DFT results

* tetragonal Ag$_9$Zn$_2$Al in P4/mmm: HISS D(E) averaged from about 0.4 eV below to about 0.4 eV above E$_F$ 0.237 states/eV per atom